Simulation summary

Compound; Symmetry; System; Method; Remark; Result
hydroxylated β-Ga2O3(010), with 5.8 terminal OH and 5.8 bridging OH per nm²; -; "band of the Ga-O stretch of OH bonded to Ga (the highest in wavenumber of 3 such; 4 modes per cell), 1.4 nm² cell"; r2SCAN+rVV10; "such values missed their lab check in r2SCAN+rVV10; noisy force constants"; "harmonic wavenumber of the band's lowest mode 647 cm-1; harmonic wavenumber of the band's highest mode 665 cm-1; harmonic wavenumber (as seen by a field normal to the surface) 664 cm-1; harmonic wavenumber (as seen by a field parallel to the surface) 655 cm-1"
isolated neutral S–K atom pair; -; lowest-energy state found, μ > 0 for K(δ+) polarity; scalar-relativistic r2SCAN; -; "dipole moment (1 Å apart) 0.89 D; dipole moment (1.1 Å apart) 1.18 D; dipole moment (1.2 Å apart) 1.21 D; dipole moment (1.3 Å apart) 0.99 D; dipole moment (1.4 Å apart) -0.06 D; dipole moment (1.5 Å apart) 0.76 D"
In2S3 (monolayer, structure type α-In2Se3); -; -2% equibiaxial strain, relaxation seeded with a polar structure, top/bottom metal coordination 6/4; PBEsol with spin-orbit coupling; "not checked against measurements; another form is lower than the polar one"; "valence band maximum relative to the vacuum above (at Γ) -6.895 eV; conduction band minimum relative to the vacuum above (at Γ) -5.693 eV"
fluorinated bixbyite Y2O3(111) with 3.1 F/nm²; -; reaction Y* + 3 F* + 3 Sn(acac)2(g) → Y vacancy + Y(acac)3(g) + 3 SnF(acac)(g) at a top Y atom (originally bonded to 3 O and 3 F), 1.94 nm^2 surface supercell; rev-vdW-DF2//r2SCAN+rVV10; r2SCAN+rVV10 missed its lab check on which materials etch; overall reaction energy per atom removed 5.95 eV
dissociative attachment (e + Ga(CF3) → CF3⁻ + Ga, gas phase); -; -; CCSD(T)//ωB97X-D3(BJ); not checked against measurements; thermochemical threshold energy at 0 K 1.04 eV
reaction Sc(MeCp)3(g) + 3 [Al(CH3)2Cl]2(g) → Al3Sc(s) + 3 Al(CH3)Cl2(g) + 9/2 cyclo[C(CH2)CHCHCHCH](g) + 21/2 H2(g); -; -; optB88-vdW//rev-vdW-DF2; this method missed its lab check, putting depositions too far uphill; "electronic reaction energy 16.10 eV; reaction free energy with each gas at 1 bar (200 °C) 5.78 eV; reaction free energy with each gas at 1 bar (300 °C) 4.07 eV; reaction free energy with each gas at 1 bar (400 °C) 2.36 eV"
clean TiN (100) facet; -; "reaction RuO4 → RuO3* + O* at a full inhibitor layer of CF3COOH (bound by CF3COOH → C2O2F3* + ½ H2; 5.6 per nm²), less one molecule per cell,, A = 1.78 nm², P = 10 Pa"; transition-state theory on rev-vdW-DF2//r2SCAN+rVV10; "not checked against measurements; the product can fall back, so it assumes a further step that takes 1 s; with estimated vibrations"; "log10 of the net rate per site in s⁻¹, ignoring competing reactions (150 °C) -8.8; log10 of the net rate per site in s⁻¹, ignoring competing reactions (250 °C) -7.0; log10 of the net rate per site in s⁻¹, ignoring competing reactions (350 °C) -5.7"
reaction TiCpCl2* + AlH(CH3)2Cl* → Ti(CH3)CpCl2* + AlH(CH3)Cl* on Al-terminated Al3Ti(110); -; -; r2SCAN+rVV10//rev-vdW-DF2; "the same calculation in rev-vdW-DF2 missed its lab check; may include the slab's own magnetism; a much lower path may exist"; activation barrier from the separately adsorbed reactants 2.21 eV
CF3 adsorbed on silicon (100)-(2×1) terminated with one H per dimer atom; -; coverage 0.85 per nm², reacted: split into CF2 (on Si) and F (on Si), 1 C-F bond opened; HSE06-D3//r2SCAN+rVV10; "not checked against measurements; other products may be lower"; reactive adsorption energy from the gas (negative if exothermic) -1.51 eV
gas-phase reaction SiMe3(O2CH) → SiHMe3 + CO2; -; -; ωB97M(2)//PBE0-D3(BJ); not checked against measurements; activation enthalpy at 298 K (one step) 235.9 kJ/mol
MoSi2(10-11) surface reaction MoO2I* → MoO2* + I* (hexagonal crystal structure, Si-terminated slab); -; -; optB88-vdW//rev-vdW-DF2; "the same calculation in rev-vdW-DF2 missed its lab check; the barrier may be too low, as DFT didn't follow the whole path"; activation barrier from the adsorbed reactant 0.78 eV
a-In-Ga-O (cation ratio In:Ga = 3:1); -; "O atom (bonded to 4 In; 3.91 Å from the defect) at interstitial H (charge +1; as a hydroxyl; nearest metals Ga at 2.5 Å, In at 2.7 Å, Ga at 2.9 Å, Ga at 3.2 Å and In at 3.2 Å)"; DFT (r2SCAN); "such values missed their lab check; a learned potential made the glass"; "quadrupole coupling C_Q of ¹⁷O 2.91 MHz; field-gradient asymmetry η 0.75"
β-Si3N4; P63/m; Ti on Si's site next to interstitial H, charge -2, spin 1/2, about Cs symmetry, nucleus: Si with 4 N at 1.67 to 1.82 Å and 1 H at 1.75 Å, 2.84 Å from the atom with the most spin, mean of 2 alike; DD-PBE0 on HSE06 geometries; the isotropic part lacks core polarization; "isotropic ²⁹Si hyperfine coupling a -11.1 MHz; axial ²⁹Si hyperfine coupling b (A∥ = a + 2b) -0.89 MHz"
epitaxial In0.5Ga0.5P on GaAs(001) with no misfit strain relaxation; -; "As atom (bonded to 4 Ga at 2.45 to 2.46 Å; 7.7 Å into the GaAs from the interface) in a stack"; PBEsol ΔSCF on HSE06 geometries; "atoms' shifts narrowly missed their lab check; one small model of the interface; the alloy is an ordered stand-in"; "core-level As 3d binding-energy shift (relative to the mean line inside the GaAs) 0.00 eV; initial-state part of the As 3d shift (relative to the mean line inside the GaAs) 0.00 eV; final-state (screening) part of the As 3d shift (relative to the mean line inside the GaAs) 0.00 eV"
clean Mo(110); -; "C atom (in C4H4S; bonded to H and 2 C, and to Mo of the surface; C-C 1.43 to 1.44 Å, C-surface Mo 2.25 Å) of reacted thiophene (rearranged), adsorbed at an areal density of 0.89/nm²"; PBEsol ΔSCF on r2SCAN+rVV10 geometries; "not checked against measurements; other products may be lower"; core-level C 1s binding-energy shift (relative to C bonded to H and 2 C in gaseous thiophene, after adding the adsorbate-free surface's work function) -1.41 eV
Sn in place of one Si atom in the top plane of the Ru/Si-terminated CsCl-type RuSi(110) surface; -; -; BEEF-vdW on rescaled rev-vdW-DF2 geometries; the same calculation in rev-vdW-DF2 missed its lab check on pure metals; "substitution energy (Sn taken from solid α-Sn, Si returned to solid Si) -0.28 eV; segregation energy (from the like site 4.2 Å deep, negative if this site is favored) -2.55 eV"
aqueous oxidation of the Si-Si bond of SiF-Si across the dimer of a nine-atom cage cut from Si(100) and capped with H (a cluster model of silicon) by peracetic acid; -; 3 extra explicit H2O, [etchant] = 1 M, multistep oxidation pathway; r2SCAN-D4/SMD//B3LYP-D4; this method missed its lab check; "Gibbs energy barrier at 25 °C (largest rise from the reactants or any minimum reached first) 57.7 kJ/mol; log10 of the Eyring rate per bond in s⁻¹ (25 °C, 1 mol/L of etchant) 2.7"
(0001) facet of LaF3; -; ligand transfer F* + SiHCl(CH3)2 → Cl* + SiHF(CH3)2, which hands Cl to a top La atom (originally bonded to 9 F), 1.33 nm^2 surface supercell; RPBE//r2SCAN+rVV10; "not checked against measurements; includes a rearrangement after desorption"; desorption energy of the gaseous product -1.05 eV
nitrided-SiO2/Si(001); -; Si dangling bond (backed by three Si, a model of the Pb1 centre) with added F near the interface, 0.6 Å deep in Si, measured from interface 2; HISS; "one site in one model; the site was built around H, so may be tight; a lower structure may be missing; not checked against measurements"; "binding energy (positive if bound) relative to a free F atom (charge 0 before and after) 5.79 eV; binding energy (positive if bound) relative to a free F atom (Fermi level at the VBM of Si) 5.79 eV; binding energy (positive if bound) relative to a free F atom (Fermi level at mid-gap of Si) 5.79 eV; binding energy (positive if bound) relative to a free F atom (Fermi level at the CBM of Si) 5.62 eV"
4H-SiC; P63mc; Nb on C's site, 4H polytype, quasi-cubic (k) C site, charge +2, 1 unpaired electron, Nb relaxed off the site, no free-carrier scattering, 1e20 defects/cm³, 300 K, relaxation-time approximation; PBEsol (partly with r2SCAN force constants) + T-matrix and Boltzmann transport; "the same calculation in r2SCAN missed its lab check on dopants that give free carriers; the defect's scattering is probably a little low; leaves out scattering by the defect's spin or reorientation; from a small supercell, whose images affect the defect strongly"; "phonon frequency (below which 50% of the heat is carried) 2.0 THz; phonon mean free path (below which 50% of the heat is carried) 2100 nm"
wurtzite BeO; P63mc; interstitial Co; hybrid DFT (HSE06); "a lower state may be missing; the guest may have taken a host atom's site; this method missed its lab check on levels"; "zero phonon line (electron capture at charge +2) 6.14 eV; relaxation energy (electron capture at charge +2) 1.64 eV; emission peak if radiative (electron capture at charge +2) 4.50 eV; emission width at 300 K (electron capture at charge +2) 0.90 eV"
PSG with a 1:8 P:Si atomic ratio (modeled as Si32P4O74); -; reaction Si-O + HBr → Si-Br + H-O of one molecule with one Si-O bond, for cleavage of one 1.63 Å bond selected for a low transition-state energy, where the attacked Si has 4 O neighbors and the departing O has 2 Si neighbors, with an Si–O–Si angle of 127°; r2SCAN on r2SCAN+rVV10 geometries; "barely checked against measurements; the glass is a bond-switching model; probably about 0.2 eV too low, to judge by coupled cluster on molecules"; "transition-state energy (relative to the free gas and the empty glass) 0.87 eV; activation barrier (from the molecule's lowest state beside the bond) 0.88 eV"
gaseous MoF5Cl⁺; -; doublet, cation of: chloropentafluoromolybdenum; ωB97X-D3(BJ); -; "shortest Mo-F distance (center to ligand) 1.752 Å; longest Mo-F distance (center to ligand) 1.786 Å; Mo-Cl distance 2.703 Å; smallest Cl-Mo-F angle 77 degrees; largest Cl-Mo-F angle 180 degrees; smallest F-Mo-F angle 88 degrees"
amorphous In-Ga-Zn oxide (In:Ga:Zn = 1:3:2); -; "O atom (bonded to 1 In, 1 Ga and 1 Zn; 2.99 Å from the defect) at interstitial H (charge -1; as a hydroxyl; nearest metals Zn at 2.6 Å, Ga at 2.6 Å, Ga at 2.7 Å, In at 3.3 Å and In at 3.3 Å)"; DFT (r2SCAN); "such values missed their lab check; a learned potential made the glass; metals trap two of the electrons, and in HSE06 such forms are almost never as stable as charge +1"; "quadrupole coupling C_Q of ¹⁷O 4.26 MHz; field-gradient asymmetry η 0.35"
RuAl; Pm-3m; Sb(Al) defect; DFT (r2SCAN); not checked against measurements; "formation energy relative to that of Sb's most stable site (extreme Ru-rich limit, where a native defect costs no energy) 0.00 eV; formation energy relative to that of Sb's most stable site (extreme Al-rich limit, where a native defect costs no energy) 0.00 eV; formation energy relative to that of Sb's most stable site (chemical potentials midway between their two extremes) 0.00 eV"
free-standing 2H-WSe2 monolayer containing Cr_W beside V_Se; -; -; hybrid DFT (HSE06); such values missed their lab check; "transition level above valence band (+1/0) -0.01 eV; transition level below conduction band (+1/0) 2.08 eV; transition level relative to the vacuum level (+1/0) -5.48 eV; transition level above valence band (0/-1) 1.00 eV; transition level below conduction band (0/-1) 1.08 eV; transition level relative to the vacuum level (0/-1) -4.47 eV"
a-InGaZnO4 (cooling rate 270 K/ps); -; "O atom (bonded to 1 In and 2 Ga; 1.73 Å from the defect) at interstitial H (charge +1; as a hydroxyl; nearest metals Ga at 2.4 Å, Zn at 2.6 Å, Ga at 2.6 Å, In at 2.7 Å and In at 2.7 Å)"; DFT (r2SCAN); "not checked against measurements; a learned potential made the glass; without the cell's charged background, about 0.2 eV higher per unit of positive charge; with the core hole its sign may differ"; "initial-state O 1s binding-energy shift (relative to its element's mean in the defect-free film) 0.45 eV; initial-state O 1s binding-energy shift (relative to the same atom without the defect) 0.42 eV"
gas-phase reaction ZnMe(OiPr) → Zn(OiPr) + Me; -; -; PBE0-D3(BJ); -; "Zn-C distance to the leaving ligand in the reactant 1.905 Å; total Wiberg-Mayer bond order to the leaving ligand 0.67; relaxed force constant of the bond that breaks 244 N/m; Bader charge on the leaving ligand in the reactant -0.34 e; electronic dissociation energy to unrelaxed fragments 355 kJ/mol"
gas-phase silylation reaction HfI4 + SiH4 → Hf(SiH3)I3 + HI; -; -; ωB97M-V//ωB97X-D3(BJ); -; "Eckart tunneling factor at the highest transition state (100 °C) 1.2; Eckart tunneling factor at the highest transition state (200 °C) 1.1; Eckart tunneling factor at the highest transition state (300 °C) 1.1; Eckart tunneling factor at the highest transition state (400 °C) 1.1"
the reaction 2 Co(acac)3(g) + 9 Al(N(CH3)2)3(g) → Co2Al9(s) + 6 CH3CHCH2(g) + 15 CH3NCH2(g) + 6 C2H4(g) + 12 HCN(g) + 12 CO(g) + 57/2 H2(g); -; acac: acetylacetonate; ωB97M-V with measured sublimation enthalpies and rev-vdW-DF2's formation energy of the solid; this method missed its lab check; reaction enthalpy at 298 K 57.35 eV
Ge dangling bond (backed by two Si and one Ge) with added H near the interface of SiO2 on relaxed Si0.25Ge0.75(001); -; 1.4 Å deep in Si0.25Ge0.75, measured from interface 1; DFT (r2SCAN); "one site in one model; a lower structure may be missing; the same calculation in HSE06 missed its lab check"; passivation reaction energy (negative if exothermic) exchanging atoms with H2 molecules (Fermi level at mid-gap of Si0.25Ge0.75) -0.77 eV
the 180° domain wall on (010) in polar orthorhombic (Pca21) ZrO2; -; with the tetragonal pattern reversed and the polar layers shifted by half a cell, strained across the polar axis by +3% along a and 0% along b; DFT (r2SCAN); not checked against measurements; change in polarization across the wall (with oxygen staying in its cation tetrahedron) 86.1 μC/cm²